Calculated properties

According to r2SCAN, a C dangling bond (backed by three Si) with added F near the interface of SiO2 on the polar faces of 4H-SiC (model 2) (1.0 Å into the 4H-SiC from interface 2, the C face, (000-1), of 4H-SiC against SiO2) (remark: one site in one model; the site was built around H, so may be tight; a lower structure may be missing; not checked against measurements) has a binding energy (positive if bound) relative to interstitial F 7.2 Å into the 4H-SiC (Fermi level at the VBM of 4H-SiC) of 3.79 eV, a binding energy (positive if bound) relative to interstitial F 7.2 Å into the 4H-SiC (Fermi level at mid-gap of 4H-SiC) of 3.46 eV and a binding energy (positive if bound) relative to interstitial F 7.2 Å into the 4H-SiC (Fermi level at the CBM of 4H-SiC) of 0.86 eV.